Computed values

When the reaction SiH2Cl2(g) → SiH2Cl* + Cl* (dissociative adsorption; SiH2Cl goes to the As atom and Cl to the Si atom) at the two atoms of one dimer (bare Si and bare As) on otherwise hydrogen-covered silicon (001)-(2×1) surface (2.36 nm² surface cell) is calculated with RPBE//r2SCAN+rVV10 (remark: r2SCAN+rVV10 missed its lab check on barriers; a barrierless path may exist; a lower path may exist), the E_a (relative to the adsorbed state) is 0.89 eV, the TS energy vs. separated reactants is 1.17 eV, the activation energy of the reverse reaction is 0.73 eV and the energetic span of the reaction path (largest rise from any state to a later one) is 1.17 eV.
When the transition state of the gas-phase reaction Si(CH3)3(N(CH3)2) + cyclo[CH2SiH2CH2SiH2] → Si(CH3)3(CH2SiH2CH2SiH2N(CH3)2) (singlet path; second reactant: a molecular model of a carbosilane ring of two Si; surface modeled: a low-k organosilicate) is calculated with ωB97X-D3(BJ), the forming Si–N bond length is 1.87 Å and the Mayer bond order of the developing silicon–nitrogen bond is 0.73.
We ran ωB97M-V//ωB97X-D3(BJ) on the gas-phase dissociative electron attachment e⁻ + GeMe2(NH2) → GeMe2⁻ + NH2 (remark: not checked against measurements) and found that its thermodynamic threshold energy at 0 K is 2.01 eV.
When 4H-SiC (P63mc) with Te on 2.08% of the C sites (1.0×10²¹ cm⁻³) (periodic array of neutral dopants, site beside 4 Si (hexagonal), at the undoped r2SCAN lattice, site symmetry m) is calculated with DFT (r2SCAN) (remark: not checked against measurements; another form is close in energy, and other methods may prefer it), the fractional change in the c lattice constant if the supercell were relaxed is 0.714 %, the eigenstrain perpendicular to the c axis is 0.742 %, the doping-induced linear strain coefficient β (ε = βN) is 7.27 Å3 and the computed band gap change due to dopant-induced lattice strain alone is 0.003 eV.
We ran detailed balance with unit sticking on rev-vdW-DF2 on IrF4 adsorbed on Ir(111) (remark: this method missed its lab check on binding energies) and found that its base-10 logarithm of the desorption rate constant in s⁻¹ at 200 °C is -10.9, its base-10 logarithm of the desorption rate constant in s⁻¹ at 300 °C is -6.0 and its base-10 logarithm of the desorption rate constant in s⁻¹ at 400 °C is -2.7.
When solid Y(C12H19N2)(C5H5)2 (C12H19N2 has SMILES CC(C)N=C([N-]C(C)C)C1=CC=CC1) (P21/c molecular crystal with 4 formula units in the primitive unit cell) is calculated with PBE0-D4//rev-vdW-DF2 (remark: the same calculation in rev-vdW-DF2 missed its lab check on differences between like compounds), the E_sub (no ZPE or thermal corrections) is 118.7 kJ/mol, the enthalpy of sublimation at 298 K, estimated as the static sublimation energy minus 2RT is 113.7 kJ/mol and the D4 contribution to ΔE_sub (static) is 128.6 kJ/mol.
We ran HSE06 ΔSCF on r2SCAN geometries on the nearest metal to an H on metal at an O vacancy holding one H (charge +1) in amorphous InGaO_x (In/Ga = 2/1) (remark: not checked against measurements; a learned potential made the glass; without the cell's charged background, about 0.2 eV higher per unit of positive charge; some sites include a lasting rearrangement of the glass) and found that its mean shift in In 3d core-electron binding energy (ΔCEBE) across 4 sites where the atom is indium, measured from that element's average in the defect-free film is 0.08 eV, its lowest In 3d chemical shift from the mean indium binding energy in the defect-free film (4 sites where the atom is indium) is -0.35 eV and its highest In 3d core-level shift among 4 In sites, relative to the mean In 3d binding energy of the defect-free film is 0.47 eV.
When an unsupported 5-cation-layer ZrO2 (-111) slab cleaved from the monoclinic P21/c phase (H2O adsorbed on both faces, 1 per 44 Å² on each) is calculated with r2SCAN+rVV10 (remark: not checked against measurements), the relative energy (references: bulk monoclinic P21/c and free H2O, 0 K) is 221.4 meV per cation.